First-principles data

amorphous Ga-Zn-O with Ga:Zn = 1:2, Zn atom (bonded to 4 O; 3.29 Å from the defect) at an O vacancy holding one H (charge +1; as H on metal; the missing O was bonded to 2 Ga and 1 Zn; nearest metals Zn at 1.9 Å, Ga at 2.0 Å, Ga at 2.4 Å, Zn at 3.2 Å and Ga at 3.3 Å) by HSE06 on r²SCAN geometries (remark: such values missed their lab check; a learned potential made the glass) → ⁶⁷Zn NMR quadrupolar coupling parameter C_Q 21.2 MHz
amorphous In-Zn-O with In:Zn = 1:2, Zn atom (neighbours O at 1.96, 1.97, 2.02 and 2.37 Å; H at 1.64 Å; nearest metal In at 2.97 Å; 1.64 Å from the defect) at interstitial H (charge -1; as H on metal; nearest metals Zn at 1.6 Å, In at 1.8 Å, Zn at 2.3 Å, Zn at 3.3 Å and In at 3.4 Å) by r²SCAN (remark: such values missed their lab check; a learned potential made the glass; usually not the lowest form at this charge; the sign means little, as η is near 1) → ⁶⁷Zn NMR quadrupolar coupling parameter C_Q 8.8 MHz, electric-field-gradient (EFG) asymmetry η 0.83
amorphous In-Zn oxide (In:Zn = 1:5), Zn atom (bonded to 3 O; to 4 O without the defect; 1.93 Å from the defect) at an O vacancy (charge 0; the missing O was bonded to 4 Zn; nearest metals Zn at 1.7 Å, Zn at 1.8 Å, Zn at 1.9 Å, Zn at 2.1 Å and Zn at 3.2 Å) by HSE06 on r²SCAN geometries (remark: such values missed their lab check; a learned potential made the glass; it may ionize in a larger cell) → ⁶⁷Zn NMR quadrupolar coupling parameter C_Q 24.5 MHz
amorphous Ga-Zn-O with Ga:Zn = 1:5, Zn atom (bonded to 3 O and 1 H; to 4 O without the defect; 2.12 Å from the defect) at an O vacancy holding one H (charge +1; as H on metal; the missing O was bonded to 1 Ga and 2 Zn; nearest metals Ga at 1.7 Å, Zn at 1.9 Å, Zn at 2.1 Å, Ga at 3.2 Å and Zn at 3.2 Å) by HSE06 on r²SCAN geometries (remark: such values missed their lab check; a learned potential made the glass) → ⁶⁷Zn NMR quadrupolar coupling parameter C_Q 43.8 MHz
amorphous Ga-Zn-O with Ga:Zn = 2:1, Zn atom (bonded to 4 O; 3.56 Å from the defect) at an O vacancy (charge 0; the missing O was bonded to 2 Ga and 1 Zn; nearest metals Ga at 1.2 Å, Ga at 1.5 Å, Zn at 2.7 Å, Ga at 3.5 Å and Zn at 3.6 Å) by r²SCAN (remark: such values missed their lab check; a learned potential made the glass; includes a lasting rearrangement of the glass; the sign means little, as η is near 1) → ⁶⁷Zn NMR quadrupolar coupling parameter C_Q 10.3 MHz, electric-field-gradient (EFG) asymmetry η 0.93
amorphous Ga-Zn oxide (Ga:Zn = 5:1), Zn atom (neighbours O at 1.94, 1.99, 2.01, 2.04 and 2.41 Å; nearest metal Ga at 2.77 Å; 3.93 Å from the defect) at interstitial H (charge +1; as a hydroxyl; nearest metals Ga at 2.5 Å, Ga at 2.6 Å, Ga at 2.6 Å, Ga at 2.7 Å and Ga at 3.3 Å) by r²SCAN (remark: such values missed their lab check; a learned potential made the glass; includes a lasting rearrangement of the glass) → ⁶⁷Zn NMR quadrupolar coupling parameter C_Q -14.3 MHz, electric-field-gradient (EFG) asymmetry η 0.87
amorphous In-Zn-O with In:Zn = 1:3, Zn atom (bonded to 4 O; 3.39 Å from the defect) at interstitial H (charge +1; as a hydroxyl; nearest metals Zn at 2.3 Å, Zn at 2.5 Å, Zn at 2.5 Å, Zn at 2.5 Å and In at 2.6 Å) by r²SCAN (remark: such values missed their lab check; a learned potential made the glass) → ⁶⁷Zn NMR quadrupolar coupling parameter C_Q 14.9 MHz, electric-field-gradient (EFG) asymmetry η 0.35
a-InGaZnO (In:Ga:Zn = 1:3:6), Zn atom (bonded to 4 O at 1.90 to 2.05 Å), defect-free quenched configuration #5 by r²SCAN (remark: such values missed their lab check; a learned potential made the glass; the sign means little, as η is near 1) → ⁶⁷Zn NMR quadrupolar coupling parameter C_Q 17.8 MHz, electric-field-gradient (EFG) asymmetry η 0.95
amorphous In-Zn-O with In:Zn = 1:1, Zn atom (bonded to 4 O; 2.56 Å from the defect) at interstitial H (charge -1; as a hydroxyl; nearest metals Zn at 2.6 Å, Zn at 2.6 Å, In at 2.7 Å, In at 2.7 Å and Zn at 3.0 Å) by LAK on r²SCAN geometries (remark: such values missed their lab check; a learned potential made the glass; it may ionize in a larger cell; metals trap two of the electrons, and in HSE06 such forms are almost never as stable as charge +1; includes a lasting rearrangement of the glass; the sign means little, as η is near 1) → ⁶⁷Zn NMR quadrupolar coupling parameter C_Q 33.0 MHz
amorphous In-Zn oxide (In:Zn = 2:1), Zn atom (neighbours O at 2.00, 2.01, 2.13 and 2.32 Å; H at 1.74 Å; nearest metal In at 3.11 Å; 1.74 Å from the defect) at an O vacancy with one H 3.3 Å away (charge -1; as H on metal; the missing O was bonded to 3 In and 1 Zn; the metals nearest to the vacant site are In at 1.8 Å, In at 1.9 Å, In at 2.0 Å, In at 3.4 Å and In at 3.5 Å) by HSE06 on r²SCAN geometries (remark: such values missed their lab check; a learned potential made the glass; metals trap two of the electrons, and in HSE06 such forms are almost never as stable as charge +1) → ⁶⁷Zn NMR quadrupolar coupling parameter C_Q 12.1 MHz, electric-field-gradient (EFG) asymmetry η 0.55
amorphous In-Ga-Zn oxide (In:Ga:Zn = 5:1:3), Zn atom (bonded to 4 O; 3.51 Å from the defect) at an O vacancy with one H 2.5 Å away (charge -1; as H on metal; the missing O was bonded to 2 In, 1 Ga and 1 Zn; the metals nearest to the vacant site are In at 1.8 Å, In at 1.9 Å, In at 2.7 Å, In at 3.3 Å and Ga at 3.6 Å) by LAK on r²SCAN geometries (remark: such values missed their lab check; a learned potential made the glass; it may ionize in a larger cell; metals trap two of the electrons, and in HSE06 such forms are almost never as stable as charge +1) → ⁶⁷Zn NMR quadrupolar coupling parameter C_Q 11.9 MHz
amorphous Ga-Zn-O with Ga:Zn = 1:1, Zn atom (bonded to 4 O; 2.23 Å from the defect) at an O vacancy (charge +2; the missing O was bonded to 2 Ga and 2 Zn; nearest metals Ga at 1.9 Å, Zn at 2.2 Å, Zn at 2.3 Å, Ga at 3.3 Å and Zn at 3.6 Å) by HSE06 on r²SCAN geometries (remark: such values missed their lab check; a learned potential made the glass; includes a lasting rearrangement of the glass) → ⁶⁷Zn NMR quadrupolar coupling parameter C_Q 41.6 MHz
a-InGaZnO (In:Ga:Zn = 1:1:4), Zn atom (bonded to 4 O; to 5 O without the defect; 2.59 Å from the defect) at an O vacancy holding one H (charge -1; as H on metal; the missing O was bonded to 1 In, 1 Ga and 2 Zn; nearest metals Ga at 1.9 Å, Zn at 2.1 Å, In at 2.4 Å, Zn at 2.6 Å and In at 3.3 Å) by LAK on r²SCAN geometries (remark: such values missed their lab check; a learned potential made the glass; it may ionize in a larger cell; metals trap two of the electrons, and in HSE06 such forms are almost never as stable as charge +1) → ⁶⁷Zn NMR quadrupolar coupling parameter C_Q 17.3 MHz
a-InGaZnO (In:Ga:Zn = 2:1:3), Zn atom (bonded to 4 O at 1.94 to 2.05 Å), defect-free quenched configuration #6 by r²SCAN (remark: such values missed their lab check; a learned potential made the glass) → ⁶⁷Zn NMR quadrupolar coupling parameter C_Q 23.7 MHz, electric-field-gradient (EFG) asymmetry η 0.43
a-InGaZnO (In:Ga:Zn = 2:3:1), Zn atom (bonded to 4 O; 3.23 Å from the defect) at interstitial H (charge -1; as a hydroxyl; nearest metals Ga at 2.5 Å, In at 2.7 Å, Ga at 2.9 Å, In at 2.9 Å and Ga at 3.1 Å) by LAK on r²SCAN geometries (remark: such values missed their lab check; a learned potential made the glass; metals trap two of the electrons, and in HSE06 such forms are almost never as stable as charge +1) → ⁶⁷Zn NMR quadrupolar coupling parameter C_Q 19.4 MHz
amorphous In-Zn-O with In:Zn = 5:1, Zn atom (bonded to 5 O; to 4 O without the defect; 2.50 Å from the defect) at interstitial H (charge +1; as a hydroxyl; nearest metals Zn at 2.5 Å, In at 2.6 Å, In at 2.6 Å, In at 3.0 Å and Zn at 3.2 Å) by HSE06 on r²SCAN geometries (remark: such values missed their lab check; a learned potential made the glass) → ⁶⁷Zn NMR quadrupolar coupling parameter C_Q 16.2 MHz